Computed values

We ran HSE06 hybrid DFT on monoclinic barium iron oxide Ba₂Fe₆O₁₁ in C2 and found that its max. atomic moment is 3.68 μ_B, its spontaneous magnetization is 0.00 T and its FM stabilisation energy against the most favourable competing order is -270 meV per magnetic atom.